DFT results

| compound | space group | case | theory | result |
|---|---|---|---|---|
| MoSSe | Pnnm | sheet, 1 layer | HSE06+D3 | average nearest-neighbor distance 2.422 angstrom; thickness excluding van der Waals radii 3.405 angstrom; unit-cell parameter a 3.201 angstrom; lattice parameter b 5.533 angstrom |
| BaAgSi | - | (11-20) film, about 11 Å thick (on the ordered crystal's own axes), with Cu for the outermost Ag | DFT (r2SCAN) | electron work function 2.99 eV |
| orthorhombic ordered FrBr0.8I0.2(100) slab | Immm | 5.2 Å slab | hybrid DFT (HSE06) | computed E_gap 4.38 eV |
| hexagonal V3ScB8 | P6/mmm | neutral vacant B site (site 2 of 2), 48 atoms per supercell, pure elements as reference | DFT (r2SCAN) | ΔEf 1.15 eV |